GGA-PBE run on trigonal SnGe₂SeTe₂(112̄0) surface in P3m1, #156, film 8.4 angstroms in thickness finished: ionisation energy = 4.77 eV
r²SCAN run on orthorhombic ZrTiSn₂(100) surface in Pmn2₁, #31, film 4.2 angstroms in thickness finished: electronic density of states near the Fermi level (within about 0.2 eV) = 0.677 states/eV per atom